* BAl₂InN₃P in Amm2, #38: PBEsol+D3(BJ) (remark: doubtful: it includes the strain energy of another functional's geometry) energy of mixing from BAl3N3P and BIn3N3P in the Amm2 structure -14.85 meV/atom